First-principles data

Formula & Space group & lab value & Functional & Calculated bandgap [eV] \\
\hline
TiTe3 (titanium tritelluride) & P2_1/m & - & vdW-DF-cx & 0.00 \\
Sr2PaN3 (strontium protactinium nitride) & C2/m & - & DFT-r2SCAN & 1.67 \\
LiBa24Sb6I29 & C2/m & - & HSEsol & 0.89 \\
Cu2CdSiTeS3 & Cm & - & r2SCANh & 1.68 \\
layered lithium cobalt oxide & R-3m & - & r2SCAN+U & 2.86 \\
GdVO4 (gadolinium vanadate) & Ia-3d & - & DFT-r2SCAN & 3.04 \\
Ba-Mg-Pt-Cu compound Ba2MgPt2Cu & P-4m2 & - & DFT-PBEsol & 0.00 \\
wurtzite boron nitride & - & BN (phase not stated): band gap 6.0 eV & HSEsol & 6.36 \\
Sc5AlN6 & C2/m & - & DFT-HSE06 & 1.26 \\
TiSi7As8S8 & P1 & - & G0W0 with spin-orbit coupling & 2.04 \\
Mg4AlTi7O16 (magnesium aluminum titanium oxide) & P-1 & - & r2SCAN+U & 0.81 \\
KInH4 (potassium indium hydride) & Pnma & - & DD-r2SCANH with spin-orbit coupling & 7.29 \\